Simulation summary

formula, symmetry, functional, atomic volume [Å^3/atom]
CdSn4Se5, I4/mmm, r²SCAN+SOC, 27
Sr2YCu3O6, "P4/mmm, no. 123", PBEsol, 13